Computed values

CoIr2S5 [P63/mmc]; r²SCAN+rVV10; formation energy per atom -0.4 eV/atom